Relaxed structures from a DFT study of C on Si's site near the interface of nitrided SiO2 on the polar faces of 4H-SiC

They can include metastable forms and reference structures, such as a clean host or a free molecule. Learned potentials proposed many of the starting structures, and made any amorphous part.

A periodic cell (C84H3N13O62Si121, charge -2), relaxed in r2SCAN:
283
Lattice="11.0972 0 0 -0.4268 11.089 0 -0.4669 -0.38 26.8402" pbc="T T T"
C 7.975 0.664 0.587
C 2.087 2.123 0.741
C 10.098 2.996 0.794
C 1.253 5.048 0.833
C 6.262 6.483 0.778
C 3.247 7.342 0.759
N 8.088 8.686 0.826
N -0.007 0.194 0.887
N 5.348 9.603 0.907
N 5.021 1.413 0.957
N 7.094 3.621 0.985
N 4.194 4.309 0.996
N 9.193 5.857 0.951
Si -0.153 6.373 0.983
N 2.476 10.333 1.001
C 0.243 8.279 1.23
Si 7.108 9.951 1.25
Si 9.782 1.145 1.3
Si 5.024 7.889 1.304
Si 1.566 0.419 1.388
Si 6.707 1.91 1.356
Si 3.774 2.627 1.377
Si 0.758 3.357 1.412
Si 8.783 4.197 1.41
Si 5.835 4.78 1.443
Si 2.936 5.538 1.44
Si 7.988 7.114 1.358
Si 2.053 8.681 1.447
Si 4.148 10.803 1.4
C 10.557 8.99 1.945
C 9.691 1.165 3.236
C -0.093 6.308 3.236
C 5.021 7.797 3.233
C 7.135 10.044 3.218
C 1.611 0.41 3.309
C 6.731 1.882 3.264
C 3.733 2.619 3.288
C 0.755 3.349 3.293
C 8.845 4.117 3.298
C 5.869 4.848 3.322
C 2.895 5.588 3.312
C 7.998 7.064 3.287
C 2.071 8.547 3.327
C 10.156 9.273 3.256
C 4.169 10.772 3.302
Si 8.825 10.534 3.819
Si 6.306 0.166 3.893
Si 3.314 0.902 3.922
Si 0.309 1.627 3.887
Si 8.428 2.386 3.885
Si 5.447 3.112 3.907
Si 2.46 3.852 3.909
Si 10.572 4.617 3.868
Si 7.577 5.351 3.916
Si 4.598 6.086 3.909
Si 1.581 6.807 3.885
Si 9.721 7.474 3.886
Si 6.737 8.312 3.859
Si 3.768 9.04 3.916
Si 0.812 9.785 3.944
C 6.301 0.164 5.81
C 3.315 0.899 5.826
C 0.318 1.632 5.797
C 8.43 2.376 5.797
C 5.451 3.115 5.809
C 2.462 3.855 5.809
C 10.567 4.592 5.792
C 7.575 5.342 5.815
C 4.598 6.085 5.811
C 1.606 6.814 5.807
C 9.712 7.554 5.795
C 6.719 8.299 5.79
C 3.749 9.031 5.824
C 0.753 9.763 5.823
C 8.863 10.496 5.753
Si 1.602 0.405 6.413
Si 9.708 1.13 6.386
Si 6.73 1.884 6.42
Si 3.746 2.627 6.418
Si 0.747 3.362 6.399
Si 8.857 4.107 6.396
Si 5.872 4.845 6.421
Si 2.89 5.586 6.41
Si -0.106 6.32 6.398
Si 8 7.067 6.411
Si 5.024 7.803 6.429
Si 2.037 8.527 6.431
Si 10.133 9.274 6.407
Si 7.153 10.017 6.402
Si 4.17 10.757 6.432
C 1.601 0.388 8.302
C 9.705 1.123 8.283
C 6.724 1.884 8.324
C 3.75 2.627 8.309
C 0.752 3.359 8.3
C 8.847 4.109 8.288
C 5.866 4.842 8.324
C 2.895 5.583 8.306
C -0.115 6.328 8.294
C 8.001 7.063 8.322
C 5.014 7.795 8.332
C 2.026 8.53 8.341
C 10.135 9.278 8.316
C 7.147 10.014 8.314
C 4.16 10.75 8.338
Si -0.102 -0.086 8.935
Si 8.004 0.648 8.936
Si 5.015 1.39 8.947
Si 2.05 2.104 8.893
Si 10.11 2.857 8.866
Si 7.151 3.614 8.937
Si 1.179 5.115 8.89
Si 9.287 5.823 8.93
Si 6.293 6.564 8.949
Si 8.429 8.79 8.941
Si 4.161 4.349 8.951
Si 3.307 7.298 8.961
Si 0.309 8.039 8.95
Si 5.44 9.514 8.953
Si 2.447 10.256 8.96
C 10.1 2.853 10.726
C 8.002 0.65 10.845
C 2.058 2.088 10.763
C 7.153 3.615 10.844
C 1.179 5.124 10.762
C 9.286 5.818 10.845
C 8.428 8.796 10.845
C -0.097 -0.079 10.851
C 5.007 1.386 10.851
C 4.16 4.347 10.87
C 6.29 6.561 10.854
C 3.294 7.289 10.878
C 0.293 8.036 10.871
C 5.429 9.501 10.863
C 2.437 10.248 10.881
Si 0.745 3.353 11.159
Si 9.722 1.162 11.443
Si 6.715 1.89 11.449
Si 8.88 4.081 11.442
Si 8.004 7.064 11.441
Si 1.602 0.413 11.505
Si 3.717 2.618 11.469
Si 5.878 4.839 11.485
Si 2.857 5.559 11.494
Si -0.107 6.294 11.49
Si 5 7.768 11.502
Si 1.998 8.514 11.494
Si 10.131 9.299 11.479
Si 7.134 10.016 11.462
Si 4.154 10.744 11.47
C 0.744 3.345 12.887
C 6.696 1.897 13.325
C 8.009 7.072 13.311
C 9.736 1.187 13.351
C 3.697 2.625 13.385
C 8.912 4.064 13.371
C 5.913 4.844 13.409
C 2.833 5.519 13.437
C 4.979 7.737 13.434
C 1.978 8.503 13.386
C 10.122 9.33 13.395
C 7.122 10.023 13.356
C 4.147 10.727 13.366
C 1.601 0.433 13.506
C -0.117 6.269 13.453
Si 0.369 1.855 13.911
Si 8.417 2.373 13.941
Si 2.223 3.753 13.9
Si -0.363 4.4 13.911
Si 7.671 5.345 13.93
Si 3.694 8.999 13.942
Si 6.265 0.173 13.956
Si 3.341 0.901 14.016
Si 5.431 3.136 13.998
Si 9.688 7.599 13.958
Si 6.711 8.277 13.983
Si 8.815 10.57 13.957
Si 4.557 5.974 14.065
Si 1.577 6.751 14.088
Si 0.725 9.762 14.078
C 0.747 3.318 15.209
O 7.96 5.467 15.546
H 6.727 8.269 15.465
O 3.638 0.971 15.647
O 8.393 2.204 15.585
O 3.495 8.961 15.57
O 8.562 10.754 15.596
N 6.306 0.416 15.704
O 4.531 5.675 15.707
N 9.515 7.793 15.67
N 5.374 3.1 15.761
N 0.739 9.451 15.83
N 1.64 6.819 15.871
Si 7.926 0.764 16.211
Si 5.058 1.464 16.307
H 0.732 3.293 16.299
Si 2.136 8.463 16.302
Si 8.996 6.34 16.429
Si 5 4.486 16.733
O 10.365 5.46 16.699
Si -0.619 8.791 16.703
Si 0.616 6.274 17.178
O 6.136 5.157 17.678
O 8.229 6.798 17.744
O 0.027 7.697 17.731
O 7.909 0.871 17.79
O 3.918 3.923 17.849
O 2.577 8.465 17.833
O 9.746 9.695 17.828
O 4.903 1.512 17.924
Si 6.887 6.323 18.498
O 1.167 5.657 18.592
O 5.954 7.64 18.663
O 0.31 0.626 18.816
Si 4.003 2.584 18.781
O 2.522 1.982 19.014
Si 10.016 10.465 19.22
Si 7.622 0.378 19.298
O 6.045 10.309 19.321
Si 2.469 8.851 19.385
O 2.103 10.425 19.449
Si 1.722 0.732 19.614
Si 5.548 8.799 19.725
O 9.018 -0.227 19.796
O 7.461 5.702 19.858
Si 0.697 6.347 20.03
O 3.959 8.741 19.985
O 10.156 6.167 20.142
O 1.428 7.822 20.091
O 7.407 1.726 20.155
O 4.649 2.804 20.232
O -0.38 9.785 20.547
Si 8.795 5.48 20.755
O 8.941 3.857 20.929
O 6.25 8.369 21.102
O 1.353 0.857 21.197
O 1.271 5.605 21.344
Si 7.916 2.674 21.39
Si 5.131 2.607 21.769
Si 0.163 10.642 21.847
O 6.55 3.378 21.923
O 8.428 6.182 22.139
O 7.534 10.372 22.119
O 5.456 1.069 22.168
O 8.61 1.761 22.529
Si 6.543 9.154 22.475
O 3.972 3.104 22.75
O 10.455 -0.031 22.768
O 1.216 9.874 22.797
Si 8.898 0.237 23.026
Si 1.225 5.695 22.966
O 5.194 9.751 23.114
Si 5.232 0.175 23.509
O 1.798 4.302 23.509
O -0.262 5.913 23.519
Si 7.614 6.575 23.463
O 2.153 6.89 23.519
O 7.218 8.129 23.472
O 6.293 5.656 23.639
O 3.66 0.214 23.774
Si 3.143 3.609 24.042
Si 2.005 10.341 24.154
O 8.532 -0.175 24.553
O 4.488 7.26 24.599
O 8.571 6.452 24.715
O 6.081 0.678 24.799
O 4.125 4.641 24.795
Si 5.218 5.83 24.832
Si 2.909 7.497 24.81
Si 9.977 5.726 24.899
O 2.576 9.053 24.903
O 2.614 2.47 25.041
O 9.686 4.163 25.077
O 1.511 0.091 25.151
O -0.076 2.045 25.247
O 8.207 2.138 25.357
Si 7.544 0.665 25.567
Si 1.409 1.603 25.736
Si 9.651 2.738 25.8
O 6.037 5.873 26.203
O -0.409 6.361 26.156
O 2.494 6.75 26.18
H 0.936 4.575 26.59

A periodic cell (C84H3N13O62Si121, charge -1, net moment 1 μB), relaxed in r2SCAN:
283
Lattice="11.0972 0 0 -0.4268 11.089 0 -0.4669 -0.38 26.8402" pbc="T T T"
C 7.928 0.729 0.548
C 1.967 2.059 0.723
C 10.089 2.948 0.789
C 6.31 6.603 0.765
C 3.136 7.369 0.751
N 8.498 8.954 0.846
C 9.957 9.469 0.81
N 10.398 10.923 0.838
N 4.976 1.413 0.928
C 1.187 5.082 0.872
N 5.395 9.605 0.872
N 7.068 3.649 0.97
N 4.17 4.325 0.982
N 9.179 5.86 0.987
N 2.423 10.3 0.978
Si -0.216 6.498 1.223
Si 7.122 10.053 1.246
Si 9.674 1.141 1.293
Si 6.653 1.944 1.345
Si 4.964 7.912 1.302
Si 1.49 0.301 1.369
Si 3.723 2.616 1.364
Si 0.724 3.37 1.422
Si 8.761 4.186 1.419
Si 5.826 4.824 1.442
Si 2.887 5.546 1.442
Si 8.096 7.179 1.389
Si 4.126 10.792 1.373
Si 1.847 8.699 1.517
C -0.254 8.619 1.649
C 9.694 1.117 3.198
C 6.717 1.87 3.237
C 5.021 7.787 3.218
C 10.314 9.107 3.205
C 7.165 10.025 3.173
C 1.57 0.363 3.267
C 3.712 2.602 3.263
C 0.747 3.323 3.292
C 8.842 4.092 3.29
C 5.864 4.845 3.309
C 2.889 5.572 3.312
C -0.09 6.271 3.26
C 8.021 7.084 3.275
C 4.164 10.744 3.265
C 2.073 8.514 3.352
Si 8.928 10.422 3.753
Si 6.311 0.148 3.871
Si 3.293 0.875 3.888
Si 0.305 1.601 3.879
Si 8.422 2.351 3.874
Si 5.434 3.101 3.894
Si 2.452 3.836 3.91
Si 10.572 4.581 3.883
Si 7.578 5.344 3.903
Si 4.59 6.075 3.909
Si 1.587 6.782 3.913
Si 9.757 7.482 3.914
Si 6.735 8.299 3.854
Si 3.763 9.014 3.909
Si 0.788 9.727 3.956
C 8.884 10.453 5.709
C 6.305 0.138 5.78
C 3.31 0.874 5.793
C 0.319 1.605 5.78
C 8.432 2.345 5.776
C 5.448 3.095 5.789
C 2.461 3.834 5.801
C 10.567 4.567 5.791
C 7.576 5.325 5.796
C 4.596 6.067 5.803
C 1.603 6.789 5.818
C 9.713 7.52 5.811
C 6.721 8.278 5.773
C 3.751 9.009 5.811
C 0.763 9.742 5.833
Si 1.604 0.377 6.414
Si 9.712 1.093 6.367
Si 6.729 1.86 6.407
Si 3.743 2.603 6.407
Si 0.748 3.335 6.399
Si 8.856 4.082 6.39
Si 5.871 4.826 6.414
Si 2.891 5.563 6.416
Si -0.108 6.293 6.415
Si 8.005 7.045 6.415
Si 5.025 7.783 6.427
Si 2.04 8.508 6.439
Si 10.146 9.242 6.411
Si 7.166 9.993 6.38
Si 4.17 10.734 6.417
C 1.605 0.369 8.296
C 9.707 1.095 8.263
C 6.725 1.861 8.306
C 3.751 2.603 8.295
C 0.754 3.335 8.292
C 8.846 4.085 8.275
C 5.868 4.82 8.313
C 2.897 5.56 8.304
C -0.113 6.302 8.3
C 7.999 7.04 8.318
C 5.016 7.774 8.323
C 2.03 8.507 8.341
C 10.138 9.255 8.314
C 7.153 9.992 8.293
C 4.162 10.73 8.32
Si -0.099 -0.109 8.932
Si 8.006 0.625 8.925
Si 5.017 1.368 8.94
Si 2.052 2.082 8.892
Si 10.111 2.832 8.858
Si 7.151 3.591 8.93
Si 4.164 4.326 8.948
Si 1.182 5.091 8.895
Si 9.287 5.8 8.931
Si 6.293 6.543 8.948
Si 8.432 8.768 8.939
Si 5.444 9.495 8.943
Si 3.31 7.275 8.964
Si 0.312 8.017 8.955
Si 2.451 10.235 8.959
C 10.102 2.832 10.716
C -0.094 -0.099 10.846
C 8.004 0.63 10.833
C 5.009 1.365 10.842
C 2.061 2.069 10.758
C 7.154 3.595 10.834
C 1.182 5.103 10.762
C 9.287 5.797 10.841
C 6.291 6.541 10.85
C 8.429 8.776 10.84
C 4.163 4.326 10.865
C 3.297 7.268 10.877
C 0.295 8.015 10.871
C 5.432 9.483 10.852
C 2.44 10.228 10.877
Si 0.747 3.332 11.158
Si 9.724 1.141 11.438
Si 6.716 1.87 11.444
Si 8.881 4.06 11.439
Si 8.006 7.044 11.442
Si 1.605 0.393 11.505
Si 3.72 2.598 11.468
Si 5.881 4.819 11.483
Si 2.861 5.538 11.497
Si -0.105 6.273 11.493
Si 5.003 7.75 11.499
Si 2 8.493 11.496
Si 10.133 9.278 11.48
Si 7.136 9.998 11.459
Si 4.157 10.724 11.468
C 0.745 3.325 12.886
C 9.738 1.169 13.343
C 6.697 1.881 13.319
C 8.011 7.055 13.311
C 3.701 2.608 13.382
C 8.914 4.047 13.365
C 5.917 4.828 13.404
C 2.837 5.501 13.441
C 4.982 7.721 13.428
C 1.98 8.483 13.387
C 10.124 9.31 13.396
C 7.123 10.007 13.351
C 4.149 10.709 13.364
C 1.603 0.414 13.504
C -0.116 6.25 13.456
Si 0.37 1.836 13.909
Si 8.419 2.357 13.934
Si 2.225 3.733 13.9
Si -0.362 4.38 13.91
Si 7.675 5.327 13.932
Si 3.696 8.981 13.944
Si 6.266 0.158 13.955
Si 3.345 0.885 14.017
Si 5.435 3.123 13.998
Si 9.688 7.58 13.965
Si 6.713 8.262 13.981
Si 8.816 10.553 13.954
Si 4.564 5.961 14.064
Si 1.578 6.729 14.098
Si 0.728 9.743 14.08
C 0.746 3.298 15.208
H 6.728 8.256 15.463
O 3.644 0.964 15.646
O 8.398 2.192 15.577
O 7.963 5.448 15.55
O 3.496 8.941 15.571
O 8.562 10.741 15.593
N 6.308 0.408 15.703
O 4.558 5.678 15.708
N 9.514 7.774 15.679
N 5.382 3.098 15.763
N 0.741 9.431 15.833
N 1.639 6.797 15.884
Si 7.929 0.756 16.204
Si 5.062 1.461 16.308
H 0.73 3.273 16.297
Si 2.139 8.442 16.308
Si 8.994 6.32 16.442
Si 5.012 4.489 16.74
O 10.364 5.447 16.723
Si -0.619 8.778 16.708
Si 0.615 6.262 17.203
O 6.127 5.159 17.719
O 0.03 7.692 17.742
O 7.914 0.873 17.784
O 3.91 3.927 17.837
O 8.224 6.772 17.761
O 2.586 8.436 17.839
O 9.745 9.689 17.83
O 4.903 1.518 17.927
Si 6.873 6.342 18.525
O 1.152 5.663 18.636
O 5.947 7.667 18.673
O 0.283 0.64 18.822
Si 3.99 2.591 18.768
O 2.508 1.985 18.988
Si 10 10.469 19.218
Si 7.612 0.388 19.288
O 6.026 10.332 19.323
Si 2.463 8.855 19.38
O 2.077 10.425 19.409
Si 1.71 0.737 19.591
Si 5.534 8.824 19.734
O 8.999 -0.231 19.797
O 7.424 5.799 19.934
O 3.947 8.767 20.001
O 7.394 1.738 20.145
O 10.121 6.216 20.129
Si 0.665 6.38 20.055
O 1.424 7.838 20.11
O 4.611 2.825 20.232
O -0.394 9.795 20.552
Si 8.784 5.518 20.77
O 8.911 3.888 20.886
O 6.234 8.413 21.122
O 1.371 0.859 21.184
Si 7.899 2.704 21.36
O 1.157 5.669 21.426
Si 5.108 2.624 21.758
Si 0.167 10.657 21.835
O 6.531 3.39 21.915
O 5.426 1.077 22.142
O 7.542 10.415 22.137
O 8.528 6.144 22.224
O 8.618 1.813 22.508
Si 6.564 9.186 22.489
O 10.47 0.009 22.769
O 3.968 3.118 22.774
O 1.215 9.884 22.796
Si 8.916 0.296 23.008
Si 1.248 5.782 23.039
O 5.236 9.784 23.182
Si 5.229 0.214 23.501
O 1.808 4.366 23.547
Si 7.692 6.608 23.511
O 2.292 6.929 23.485
O 7.285 8.16 23.459
O 6.353 5.707 23.679
O 3.661 0.238 23.792
O -0.138 6.108 23.782
Si 3.152 3.655 24.059
Si 2.001 10.36 24.144
O 8.547 -0.06 24.558
O 4.536 7.314 24.709
O 6.073 0.792 24.772
O 4.161 4.68 24.8
Si 5.256 5.868 24.849
O 8.61 6.541 24.808
Si 2.943 7.539 24.828
O 2.576 9.089 24.922
O 1.486 0.119 25.126
O 2.6 2.523 25.072
Si 10.048 5.912 25.121
O -0.111 2.078 25.201
O 8.199 2.279 25.338
O 9.819 4.325 25.294
Si 7.533 0.796 25.517
Si 1.377 1.635 25.696
Si 9.664 2.821 25.803
O 6.088 5.895 26.223
O 2.451 6.773 26.169
O -0.453 6.632 26.419
H 0.828 4.664 26.623

A periodic cell (C84H3N13O62Si121), relaxed in r2SCAN:
283
Lattice="11.0972 0 0 -0.4268 11.089 0 -0.4669 -0.38 26.8402" pbc="T T T"
C 7.989 0.643 0.579
C 2.025 2.056 0.729
C 6.268 6.477 0.746
C 3.227 7.316 0.723
C 10.128 2.879 0.806
C 1.217 5.05 0.833
N 8.148 8.685 0.817
N 5.025 1.4 0.946
N 5.371 9.583 0.893
N 7.096 3.604 0.978
N 4.176 4.286 0.98
N 9.2 5.823 0.985
N 2.51 10.311 0.993
Si -0.183 6.417 1.054
N 10.615 10.827 1.121
Si 5.013 7.869 1.283
C 0.171 8.412 1.285
Si 7.109 9.938 1.252
Si 1.653 0.352 1.431
Si 9.708 1.078 1.375
Si 6.704 1.905 1.364
Si 3.765 2.6 1.376
Si 0.754 3.346 1.422
Si 8.779 4.148 1.42
Si 5.828 4.767 1.437
Si 2.919 5.52 1.431
Si 7.994 7.092 1.366
Si 2.073 8.667 1.44
Si 4.189 10.793 1.399
C 10.484 9.534 1.72
C -0.096 6.356 3.217
C 5.01 7.793 3.208
C 10.157 9.333 3.182
C 7.148 10.04 3.206
C 1.62 0.42 3.304
C 9.693 1.159 3.254
C 6.732 1.877 3.259
C 3.73 2.616 3.274
C 0.756 3.359 3.289
C 8.847 4.112 3.29
C 5.867 4.846 3.305
C 2.89 5.588 3.296
C 7.991 7.073 3.266
C 2.041 8.549 3.31
C 4.175 10.767 3.288
Si 9.711 7.557 3.836
Si 6.311 0.165 3.901
Si 3.33 0.907 3.932
Si 0.316 1.644 3.908
Si 8.421 2.392 3.904
Si 5.446 3.114 3.908
Si 2.464 3.856 3.915
Si 10.566 4.622 3.861
Si 7.575 5.354 3.912
Si 4.596 6.083 3.906
Si 1.593 6.812 3.891
Si 6.724 8.312 3.861
Si 3.767 9.039 3.908
Si 0.79 9.8 3.949
Si 8.82 10.539 3.871
C 6.299 0.165 5.802
C 3.313 0.902 5.817
C 0.316 1.639 5.793
C 8.43 2.381 5.794
C 5.45 3.118 5.798
C 2.463 3.86 5.8
C 10.566 4.613 5.771
C 7.573 5.35 5.799
C 4.595 6.087 5.796
C 1.601 6.819 5.792
C 9.708 7.577 5.752
C 6.711 8.304 5.776
C 3.739 9.033 5.804
C 0.744 9.771 5.811
C 8.854 10.504 5.766
Si 1.601 0.411 6.423
Si 9.706 1.141 6.404
Si 6.726 1.888 6.428
Si 3.746 2.632 6.424
Si 0.748 3.375 6.402
Si 8.854 4.118 6.397
Si 5.87 4.85 6.422
Si 2.89 5.59 6.413
Si -0.115 6.339 6.393
Si 7.999 7.077 6.404
Si 5.017 7.803 6.43
Si 2.032 8.533 6.435
Si 10.128 9.281 6.418
Si 7.143 10.017 6.417
Si 4.166 10.758 6.436
C 1.599 0.393 8.296
C 9.704 1.129 8.281
C 6.722 1.888 8.317
C 3.748 2.632 8.301
C 0.747 3.367 8.287
C 8.846 4.116 8.276
C 5.864 4.847 8.313
C 2.892 5.589 8.296
C -0.12 6.338 8.278
C 8.001 7.07 8.306
C 5.01 7.8 8.32
C 2.022 8.536 8.329
C 10.133 9.283 8.31
C 7.143 10.017 8.31
C 4.157 10.753 8.328
Si -0.104 -0.081 8.942
Si 8 0.653 8.943
Si 2.047 2.11 8.895
Si 10.107 2.865 8.87
Si 7.148 3.619 8.939
Si 1.176 5.124 8.889
Si 9.284 5.831 8.931
Si 6.291 6.57 8.947
Si 8.427 8.793 8.945
Si 5.013 1.394 8.951
Si 4.16 4.355 8.953
Si 3.305 7.302 8.964
Si 0.306 8.045 8.955
Si 5.436 9.517 8.958
Si 2.446 10.261 8.965
C 10.098 2.858 10.721
C -0.098 -0.075 10.847
C 8.001 0.654 10.84
C 5.005 1.389 10.845
C 2.055 2.093 10.756
C 7.152 3.62 10.836
C 1.176 5.13 10.753
C 9.285 5.823 10.836
C 6.289 6.566 10.845
C 8.428 8.8 10.839
C 4.159 4.352 10.862
C 3.293 7.293 10.87
C 0.292 8.04 10.864
C 5.427 9.505 10.857
C 2.436 10.252 10.875
Si 0.743 3.359 11.16
Si 9.721 1.166 11.446
Si 8.878 4.086 11.445
Si 8.003 7.068 11.444
Si 1.601 0.418 11.51
Si 6.713 1.895 11.451
Si 3.716 2.623 11.471
Si 5.877 4.843 11.486
Si 2.856 5.563 11.495
Si -0.109 6.298 11.493
Si 4.999 7.771 11.503
Si 1.997 8.518 11.496
Si 10.13 9.302 11.484
Si 7.133 10.019 11.465
Si 4.153 10.748 11.473
C 0.743 3.349 12.885
C 9.736 1.191 13.347
C 6.696 1.901 13.321
C 8.008 7.076 13.308
C 3.697 2.628 13.38
C 8.911 4.068 13.367
C 5.912 4.848 13.403
C 2.833 5.522 13.432
C -0.118 6.272 13.448
C 4.979 7.739 13.428
C 1.978 8.506 13.381
C 10.123 9.331 13.394
C 7.122 10.026 13.352
C 4.147 10.73 13.363
C 1.601 0.436 13.502
Si 0.369 1.859 13.91
Si 8.416 2.377 13.942
Si 2.223 3.756 13.9
Si -0.364 4.403 13.912
Si 7.67 5.348 13.931
Si 3.694 9.001 13.942
Si 6.266 0.176 13.956
Si 3.342 0.904 14.017
Si 5.431 3.141 13.999
Si 9.686 7.601 13.963
Si 6.71 8.281 13.983
Si 8.816 10.572 13.957
Si 4.557 5.977 14.066
Si 1.577 6.752 14.088
Si 0.727 9.763 14.082
C 0.747 3.32 15.207
O 7.955 5.471 15.546
H 6.725 8.274 15.464
O 3.642 0.975 15.643
O 8.395 2.204 15.583
O 3.496 8.96 15.567
O 8.566 10.755 15.593
N 6.31 0.418 15.701
O 4.537 5.677 15.705
N 9.512 7.794 15.674
N 5.375 3.104 15.759
N 0.744 9.446 15.831
N 1.641 6.814 15.867
Si 7.93 0.764 16.21
Si 5.062 1.467 16.305
H 0.732 3.294 16.296
Si 2.141 8.455 16.305
Si 8.993 6.338 16.434
Si 5.004 4.49 16.738
O 10.364 5.459 16.694
Si -0.616 8.79 16.706
Si 0.617 6.268 17.176
O 6.138 5.157 17.689
O 0.033 7.693 17.73
O 7.918 0.863 17.791
O 8.231 6.787 17.757
O 2.593 8.434 17.834
O 9.754 9.696 17.832
O 4.911 1.512 17.923
O 3.922 3.923 17.852
Si 6.882 6.327 18.509
O 1.163 5.651 18.594
O 5.949 7.642 18.677
O 0.294 0.637 18.841
Si 4.004 2.58 18.775
O 2.524 1.976 19.002
Si 10.012 10.463 19.227
Si 7.62 0.364 19.291
O 6.037 10.307 19.327
Si 2.471 8.84 19.379
O 2.086 10.41 19.416
Si 1.726 0.726 19.601
Si 5.54 8.8 19.736
O 9.008 -0.248 19.807
O 7.443 5.733 19.893
Si 0.685 6.35 20.02
O 3.953 8.746 20.005
O 10.144 6.172 20.124
O 1.43 7.814 20.098
O 7.399 1.704 20.162
O 4.641 2.788 20.238
O -0.381 9.78 20.556
Si 8.797 5.471 20.74
O 8.934 3.845 20.895
O 6.246 8.38 21.121
O 1.395 0.84 21.199
Si 7.919 2.665 21.373
O 1.216 5.609 21.364
Si 5.135 2.583 21.761
Si 0.189 10.635 21.837
O 6.553 3.351 21.935
O 5.449 1.041 22.173
O 8.495 6.118 22.176
O 7.564 10.367 22.159
O 8.633 1.772 22.527
Si 6.575 9.142 22.492
O 10.498 -0.019 22.783
O 3.981 3.073 22.765
O 1.236 9.859 22.802
Si 8.941 0.254 23.017
Si 1.249 5.705 22.974
O 5.245 9.736 23.185
Si 5.253 0.164 23.52
O 1.793 4.294 23.513
Si 7.648 6.545 23.46
O 2.253 6.862 23.485
O 7.278 8.105 23.468
O 6.304 5.654 23.631
O -0.182 5.996 23.652
O 3.686 0.188 23.832
Si 3.146 3.604 24.03
Si 2.021 10.311 24.152
O 8.595 -0.11 24.575
O 4.528 7.266 24.688
O 6.102 0.709 24.807
O 4.122 4.643 24.791
Si 5.235 5.812 24.823
O 8.564 6.391 24.755
Si 2.938 7.479 24.801
O 2.56 9.021 24.929
Si 10.02 5.798 24.987
O 2.604 2.477 25.058
O 1.52 0.052 25.17
O -0.098 1.975 25.232
O 9.863 4.226 25.279
O 8.208 2.213 25.373
Si 7.565 0.715 25.538
Si 1.41 1.579 25.695
Si 9.681 2.733 25.809
O 6.064 5.812 26.2
O 2.464 6.715 26.16
O -0.454 6.542 26.273
H 0.878 4.602 26.588
